DFT results

- MgS (space group P42/mnm): vdW-DF-cx (remark: doubtful: it includes the strain energy of another functional's geometry) energy of formation -1.51 eV/atom; vs lab value: MgS (niningerite, Fm-3m): formation enthalpy -348 kJ/mol (298.15 K)
- GeSb4Se4 (space group P-3m1): rVV10 energy of formation -0.20 eV/atom
- RbHgSbSe3 (space group P21/c): r2SCAN meta-GGA energy of formation -0.64 eV/atom
- In4GeS3 (space group I4/mmm): BEEF-vdW (remark: doubtful: it includes the strain energy of another functional's geometry) energy of formation -0.33 eV/atom
- SrAg2Zn2 (space group P4/nmm): HSE06 hybrid DFT (remark: doubtful: it includes the strain energy of another functional's geometry) energy of formation -0.17 eV/atom
- MoCrC (space group P3m1): DFT (PBEsol) energy of formation -0.10 eV/atom
- Mg6TiO8 (space group Fm-3m): MACE-MPA-0+D3(BJ) (machine-learned potential) energy of formation -2.99 eV/atom
- Au2Cu13 (space group P-1): PET-OMAD-S (machine-learned potential) energy of formation -0.01 eV/atom
- Ag2In3Sn3 (space group C222): DFT (PBEsol) energy of formation 0.05 eV/atom
- HfAlC2 (space group P4/mmm): r2SCAN meta-GGA energy of formation -0.18 eV/atom
- BaLaNO (space group Pmc21): rVV10 (remark: doubtful: it relaxed to a cell whose proportions differ from the given one's by over 8%) energy of formation -2.03 eV/atom
- MgRuCoSi (space group F-43m): DFT-LDA (remark: doubtful: it includes the strain energy of another functional's geometry) energy of formation -0.39 eV/atom
- Pt4SeS3O16 (space group Imm2): DFT (PBEsol) (remark: doubtful: the cell isn't fully relaxed) energy of formation -0.65 eV/atom
- NiCu5Al4 (space group Cm): r2SCAN meta-GGA energy of formation -0.23 eV/atom
- MgGeSbAs (space group I212121): mBEEF (remark: doubtful: it includes the strain energy of another functional's geometry) energy of formation -0.22 eV/atom
- RbMgAgTe2 (space group I-4m2): r2SCAN meta-GGA energy of formation -0.92 eV/atom
- LiBaP (space group P63/mmc): r2SCAN meta-GGA energy of formation -1.11 eV/atom
- Ti4TaNb3Ru8 (space group R-3m): DFT (PBEsol) energy of formation -0.48 eV/atom
- CrIr3 (space group Pmmn): TM (remark: doubtful: it includes the strain energy of another functional's geometry) energy of formation -0.17 eV/atom
- Mo4Cr (space group I4/m): DFT (PBEsol) energy of formation 0.05 eV/atom
- MgZnS2 (space group Cm): DFT-LDA (remark: doubtful: it includes the strain energy of another functional's geometry) energy of formation -1.20 eV/atom
- MgHf2C (space group R3m): r2SCAN meta-GGA energy of formation -0.55 eV/atom
- Ag13In2 (space group P-1): HSE06 hybrid DFT (remark: doubtful: it includes the strain energy of another functional's geometry) energy of formation -0.04 eV/atom
- MgAu8Ga2 (space group C2/m): HSE06 hybrid DFT (remark: doubtful: it includes the strain energy of another functional's geometry) energy of formation -0.22 eV/atom
- Sc2Pd9Te (space group P4/mmm): DFT (PBEsol) energy of formation -0.65 eV/atom
- BaSbAsP (space group Cm): DFT (PBEsol) energy of formation -0.57 eV/atom
- Ni3Pd3C2 (space group C2): r2SCAN+rVV10 (remark: doubtful: it includes the strain energy of another functional's geometry) energy of formation 0.15 eV/atom
- Cd4TeS2Se (space group Cm): PET-OMat-S (machine-learned potential) energy of formation -0.57 eV/atom
- VTaC2 (space group C2/m): TM (remark: doubtful: it includes the strain energy of another functional's geometry) energy of formation -0.60 eV/atom
- Ga2SSeTe (space group Cc): r2SCAN meta-GGA energy of formation -0.62 eV/atom
- Hf2WTiC4 (space group R3m): OFR2 (remark: doubtful: it includes the strain energy of another functional's geometry) energy of formation -0.83 eV/atom
- InGeTe3 (space group P-31m): PBEsol+D3(BJ) (remark: doubtful: it includes the strain energy of another functional's geometry) energy of formation -0.10 eV/atom